Simulation summary

When VSe (space group P63/mmc) (ε_[0001] = +2%, uniaxial) is calculated with DFT (PBEsol) (remark: not the ground state; without LO-TO splitting), the highest optical phonon frequency at Γ is 252 1/cm.